Calculated properties

La₆MnGe₂S₁₄ (#143) (absolute temperature 300 K) was studied in r2SCAN meta-GGA, where its median mean free path (MFP) of heat-conducting phonons equals 64 nm, its thermal-conductivity-weighted median phonon group velocity equals 2.5 km s⁻¹ and its median lifetime of heat-carrying phonons equals 15 ps.

Within r2SCAN meta-GGA, tungsten digermanide (#139) (absolute temperature 300 K) is found to have a median mean free path (MFP) of heat-conducting phonons of 30 nm, a thermal-conductivity-weighted median phonon group velocity of 2.3 km s⁻¹ and a median lifetime of heat-carrying phonons of 12 ps.

Within r2SCAN+U, LaMn₂O₅ (#55) (absolute temperature 300 K) is found to have a median mean free path (MFP) of heat-conducting phonons of 100 nm, a thermal-conductivity-weighted median phonon group velocity of 3.3 km s⁻¹ and a median lifetime of heat-carrying phonons of 22 ps.

Within r2SCAN+rVV10, MgGeO3 (P21/m) (at 600 K) is found to have a median mean free path (MFP) of heat-conducting phonons of 13 nm, a thermal-conductivity-weighted median phonon group velocity of 3.7 km s⁻¹ and a median lifetime of heat-carrying phonons of 3.4 ps.